Simulation summary

We ran r2SCAN+rVV10 on ZnCoB4C16N16 (P-3m1) and found that its volume is 15 Å³ per atom.